Calculated properties

According to r2SCAN, rhombohedral Cr3Cu2MnSe8 in R-3m (evaluated at temperature T = 300 K) (remark: metallic, and in good metals electrons carry most of the heat; the lattice part leaves out scattering by electrons, so may be too high) has an intragrain lattice thermal conductivity along a for a grain size of 100 nm of 5.2 W/mK, a lattice contribution to the thermal conductivity along b within one grain of size 100 nm of 5.2 W/mK and a phonon thermal conductivity in the c direction inside one 100 nm grain of 4.8 W/mK.

At the r2SCAN level, trigonal Ac3Ga5O14Pb in P321 (evaluated at temperature T = 300 K) shows a third-order force as a percentage of the second-order force for classical thermal displacements of 16, a percentage contribution of four-phonon processes to the scattering of heat-carrying phonons of 18 and a percentage contribution of tunneling to thermal conductivity of 36.

According to r2SCAN+U, monoclinic Ca3Mo2O7 in Cc (evaluated at temperature T = 300 K) has a phonon thermal conductivity along the a axis of 4.3 W/mK, a b-axis lattice thermal conductivity of 5.0 W/mK and a c-axis phonon thermal conductivity kph of 5.6 W/mK.

At the r2SCAN level, tetragonal Ag2BaSn2 in I4/mmm shows a vibrational Helmholtz free energy at 50 K of 15 meV atom⁻¹, a vibrational Helmholtz free energy at 100 K of 6 meV atom⁻¹, a vibrational Helmholtz free energy at 200 K of -27 meV atom⁻¹, a vibrational Helmholtz free energy at 298 K of -72 meV atom⁻¹, a vibrational Helmholtz free energy at 600 K of -254 meV atom⁻¹ and a vibrational Helmholtz free energy at 1000 K of -555 meV atom⁻¹.